Computed values

At the BLYP level, SrAu2SnSeS3 (P1) (remark: doubtful: it includes the strain energy of another functional's geometry) shows a SrAu2SnSe4–SrAu2SnS4 mixing energy (I222 endmembers as reference) of -1.732 meV atom⁻¹.
According to BLYP, monoclinic SrAu2SnSe2S2 (C2, no. 5) (remark: doubtful: it includes the strain energy of another functional's geometry) has a SrAu2SnSe4–SrAu2SnS4 mixing energy (I222 endmembers as reference) of -4.476 meV atom⁻¹.
At the DFT-r2SCAN level, triclinic SrAu2SnSe3S (P1, no. 1) (remark: doubtful: the cell and its end members may not have kept one structure) shows a SrAu2SnSe4–SrAu2SnS4 mixing energy (I222 endmembers as reference) of -0.622 meV atom⁻¹.